First-principles data

Compound & System & Functional & Remark & Result \\
\hline
parallel bilayer of PtS2 on GaS in AbbA AbC stacking & bottom-up stacking notation, uppercase anions, strained into a commensurate 1×1 cell & rev-vdW-DF2 & not checked against measurements; sensitive to the choice of valence shells & stacking energy ΔE referenced to AbbA BcA 79.74 meV per unit cell; spacing of the atomic planes bounding the van der Waals gap 3.684 angstrom \\
parallel bilayer of CdBr2 on InSe midway between AbbA BcA and AbbA CaB stacking & bottom-up stacking notation, uppercase anions, strained into a commensurate 1×1 cell & r2SCAN+rVV10 & not checked against measurements & stacking energy ΔE referenced to AbbA BcA 15.48 meV per unit cell; spacing of the atomic planes bounding the van der Waals gap 3.305 angstrom; Δφ (electrostatic potential in vacuum, above minus below) 60.4 mV \\
a parallel bilayer of CdI2-type PbCl2 on InSe midway between AbbA BcA and AbbA CaB stacking & sites lettered from the bottom, anions in capitals, strained to a common lattice & HSE06-D3(BJ) on r2SCAN+rVV10 geometries & not checked against measurements; sensitive to the layer spacing, which this method didn't relax & stacking energy ΔE referenced to AbbA BcA 20.22 meV per unit cell \\
parallel bilayer of ZrSe2 on GaSe in AbbA AbC stacking & bottom-up stacking notation, uppercase anions, strained into a commensurate 1×1 cell & rev-vdW-DF2 & not checked against measurements; sensitive to the choice of valence shells & stacking energy ΔE referenced to AbbA BcA 76.31 meV per unit cell; spacing of the atomic planes bounding the van der Waals gap 3.698 angstrom \\
parallel bilayer of HfSe2 on GaSe in AbbA AbC stacking & bottom-up stacking notation, uppercase anions, strained into a commensurate 1×1 cell & HSE06-D3(BJ) on r2SCAN+rVV10 geometries & not checked against measurements; sensitive to the layer spacing, which this method didn't relax & stacking energy ΔE referenced to AbbA BcA 117.16 meV per unit cell \\
parallel bilayer of CdI2-type CaCl2 on InSe in AbbA CaB stacking & bottom-up stacking notation, uppercase anions, strained into a commensurate 1×1 cell & r2SCAN+rVV10 & not checked against measurements & stacking energy ΔE referenced to AbbA BcA -3.88 meV per unit cell; spacing of the atomic planes bounding the van der Waals gap 3.056 angstrom; Δφ (electrostatic potential in vacuum, above minus below) 40.5 mV; interlayer shear mode frequency in the rigid-layer approximation 18.8 cm-1; interlayer breathing frequency ω$_{LB}$ in the rigid-layer model 31.7 cm-1; electron transfer from the bottom layer to the top layer -1.20 ×10¹² cm⁻² \\
parallel bilayer of PtSe2 on GaSe with its upper layer shifted 5/6 of the cell's long diagonal from AbbA AbC stacking & sites lettered from the bottom, anions in capitals, strained to a common lattice, AbbA BcA is at 1/3 & r2SCAN+rVV10 & not checked against measurements & stacking energy ΔE referenced to AbbA BcA 48.98 meV per unit cell; spacing of the atomic planes bounding the van der Waals gap 3.594 angstrom; Δφ (electrostatic potential in vacuum, above minus below) -95.6 mV \\
parallel bilayer of ZrS2 on GaSe with its upper layer shifted 1/6 of the cell's long diagonal from AbbA AbC stacking & sites lettered from the bottom, anions in capitals, strained to a common lattice, AbbA BcA is at 1/3 & r2SCAN+rVV10 & not checked against measurements & stacking energy ΔE referenced to AbbA BcA 43.26 meV per unit cell; spacing of the atomic planes bounding the van der Waals gap 3.475 angstrom; Δφ (electrostatic potential in vacuum, above minus below) -115.6 mV \\
vdW heterobilayer (top layer SnSe$_2$, bottom layer GaSe, parallel orientation, AbbA CaB stacking) & bottom-up stacking notation, uppercase anions, strained into a commensurate 1×1 cell & rev-vdW-DF2 & not checked against measurements; sensitive to the choice of valence shells & stacking energy ΔE referenced to AbbA BcA 5.21 meV per unit cell; spacing of the atomic planes bounding the van der Waals gap 3.133 angstrom \\